Calculated properties

Fe3O4 (space group Amm2), Be substituting for Fe (site 1 of 2), 1 in 18 by r²SCAN => average DOS within approximately ±0.4 eV of the Fermi level 0.220 states/eV per atom, spin polarization near the Fermi level 1.26 %, net spin magnetization integrated over the cell 4.002 μ_B, highest spin moment of any atom 3.927 μ_B